Computed values

According to DFT-PBEsol, the (110) face of cubic LiAg2Ge in Fm-3m, cubic (9.1 Å film) has a calculated E_g of 0.00 eV.
According to DFT-PBEsol, the (110) face of cubic Fe3Si in Fm-3m, cubic (5.9 Å film) has a calculated E_g of 0.00 eV. Experimentally, bulk Fe3Si (Fm-3m) has a band gap of 0 eV (metallic, no gap).